DFT results

At the r²SCAN on r²SCAN+rVV10 geometries level, a surface Ti atom (bonded to 5 O, and to O of the adsorbate; 0.9 Å below the adsorbate-free surface's top heavy atom; one of 2 alike) beside intact adsorbed Mo(CO)6 on clean (101)-oriented anatase-type TiO<sub>2</sub> surface (coverage 0.86 per nm²) (remark: less sure, as electrons probably drifted into a level that the hole pulls down) shows a final-state Bader charge of Ti, including the core-hole charge of 2.06 e.